DFT results

| Compound | Functional | Remark | Result |
|---|---|---|---|
| amorphous Hf74Ta14Mg12 oxide | r2SCAN+rVV10 | a learned potential made the glass | mass per unit volume 8.743 g/cc; Young modulus 139 GPa; average cation CN 6.14; avg. bond length 2.078 Å; per-atom formation energy -3.56 eV/atom |
| glassy Si0.84Sc0.16O1.35N0.38 | HSE06 | a learned potential made the glass | calculated bandgap with tail states 4.73 eV |
| glassy Te41Ge29Sb23In7 | r2SCAN with HSE06's shift | a learned potential made the glass; this method failed a lab check: Tauc gap, between like materials | calculated optical gap E_opt from Tauc extrapolation 0.440 eV |
| glassy S77Ge23 | HSE06 | a learned potential made the glass | calculated E_gap (excl. tail states) 3.11 eV |
| amorphous Sn61Zn30In9 oxide | r2SCAN+rVV10 | a learned potential made the glass | mass per unit volume 6.389 g/cc; Young modulus 114 GPa; average cation CN 5.40; avg. bond length 2.061 Å; per-atom formation energy -1.72 eV/atom |
| glassy Ta2O5-ZrO2 (molar ratio 42.9:57.1) | r2SCAN with HSE06's shift | a learned potential made the glass | calculated optical gap E_opt from Tauc extrapolation 4.76 eV; optical constant n at 633 nm 2.128 |
| glassy SiO2-Ta2O5-La2O3 (molar ratio 74.2:18.9:6.9) | HSE06 | a learned potential made the glass | calculated bandgap with tail states 5.08 eV |
| glassy Se55Sb26P12Ge7 | r2SCAN with HSE06's shift | a learned potential made the glass | optical constant n at 1550 nm 3.136 |
| glassy Se67Sb33 | r2SCAN+rVV10 | a learned potential made the glass | mass per unit volume 5.111 g/cc; Young modulus 19.5 GPa; mean coordination number (MCN) 2.51; avg. bond length 2.619 Å; per-atom formation energy -0.131 eV/atom |
| glassy Se68.8Te16.1Ge15 | HSE06 | a learned potential made the glass | calculated E_gap (excl. tail states) 1.99 eV |
| amorphous Si63Ca37 oxide | r2SCAN | a learned potential made the glass | static relative permittivity 7.15 |
| glassy HfO2-ZrO2-Y2O3 (molar ratio 52.8:34.8:12.4) | r2SCAN | a learned potential made the glass | static relative permittivity 22.1 |